Calculated properties

Mo(PhEt)2 adsorbed on Mo(111), PhEt: ethylbenzene
functional: detailed balance with unit sticking on r2SCAN+rVV10//rev-vdW-DF2
remark: the same calculation in rev-vdW-DF2 missed its lab check on binding energies; some starts fell apart, so it may be short-lived
log10(k_des/s⁻¹) at 200 °C: -8.4
log10(k_des/s⁻¹) at 300 °C: -3.8
log10(k_des/s⁻¹) at 400 °C: -0.7